Calculated properties

When an O vacancy near the interface of SiO$_2$ on both polar faces of 4H-SiC (depth 5.0 Å in a-SiO$_2$ from interface 1, on Si-face 4H-SiC (0001), site with 2 Si bonds) is calculated with HISS (remark: one site in one model; one charge is only metastable; the same calculation in HSE06 missed its lab check), the trap energy E$_T$ − E$_V$ for the +1/0 transition, with E$_V$ of 4H-SiC is -0.25 eV.